Calculated properties

Crystal; Method; Remark; Result
disilicon dinitride oxide (110)/Ca3BN3 (110) interface; r²SCAN+rVV10; -; "W_sep 2.04 J m⁻²; shortest film–substrate distance 1.72 Å; interfacial dipole shift 2.28 eV"
film of crystalline PtW on hafnium oxide; r²SCAN; "a learned potential made the glass; this method failed its lab check"; metal gate effective work function 4.385 eV
aluminum antimonide (110)/InGaSb2 (100) [zincblende (110)] interface, fit 3; r²SCAN+rVV10; -; "W_sep 0.85 J m⁻²; shortest cross-interface distance d_min 2.51 Å; potential step due to the interface dipole 0.01 eV"
β-Al0.5Ga1.5O3/β-Al1.25In0.5Ga0.25O3 on β-Al0.25Ga1.75O3(001); a dielectric-dependent hybrid + spin-orbit coupling; this method failed a lab check: barrier for holes; valence band offset of the first layer with respect to the second layer 0.057 eV